## bare Rh(111) surface, surface Rh atom (bonded to 9 Rh, and to Ti of the adsorbate; 0.1 Å above the adsorbate-free surface's top heavy atom) beside reacted TiI4 (split into I3Ti (on Rh) and I (on Rh)), at a coverage of 1.01/nm²
r2SCAN on r2SCAN+rVV10 geometries results
remark: other products may be lower
Bader charge of Rh (ground state): -0.26 e
Bader charge of Rh (with the core hole, counting its charge): -0.31 e